Computed values

formula & space group & method & heat of formation [eV per atom] \\
\hline
Ca2LaAgF8 & I4/mmm, #139 & DFT-r2SCAN & -3.78 \\
Ir2Cu & P-3m1 & DFT-r2SCAN & 0.06 \\
YPdIn & P-62m & DFT-r2SCAN & -0.90 \\
Sc3Co2Ge3 & Cmcm, #63 & r²SCAN+rVV10 & -0.74 \\